With DFT-r2SCAN, we obtain for Ca(BF4)3 in P63/m a DOS at EF of 0.70 per eV per atom.
Calculations on C13H14N4O4 in P-1 with r2SCAN+rVV10 yield a mean Bader effective charge QB of C of 0.36 e, a mean Bader effective charge QB of H of 0.17 e, a mean Bader effective charge QB of O of -0.87 e and a mean Bader effective charge QB of N of -0.91 e.